Simulation summary

HSE06 on r2SCAN+rVV10 geometries gives a free-standing (100) film of 6 cation layers cut from antipolar orthorhombic (Pbca) HfO2 (indexed on a 10.0 × 5.2 × 5.0 Å cell, with 2 H2O taken up on each face per 26 Å² cell) (remark: not checked against measurements) an excess energy over the bulk monoclinic (P21/c) polymorph and free H2O molecules at 0 K of 47.9 meV per cation and a bulk energy of the parent phase with respect to monoclinic P21/c bulk of 57.8 meV per cation. HSE06 on r2SCAN+rVV10 geometries gives an unsupported 6-cation-layer ZrO2 (001) slab cleaved from the centrosymmetric orthorhombic Pbcn phase (indexed on a 5.0 × 5.6 × 5.2 Å cell, with 2 H2O taken up on each face per 28 Å² cell) (remark: not checked against measurements; the Pbcn crystal isn't quite a minimum; it may have no barrier to the lower form; only metastable) an excess energy over the bulk monoclinic (P21/c) polymorph and free H2O molecules at 0 K of 72.1 meV per cation. HSE06 on r2SCAN+rVV10 geometries gives a free-standing (010) film of 4 cation layers cut from polar orthorhombic (Pca21) Hf0.5Zr0.5O2 (polar axis c, Hf and Zr in alternate planes, with 2 H2O taken up on each face per 27 Å² cell) (remark: not checked against measurements) an excess energy over the bulk monoclinic (P21/c) polymorph and free H2O molecules at 0 K of 53.3 meV per cation and a bulk energy of the parent phase with respect to monoclinic P21/c bulk of 66.5 meV per cation.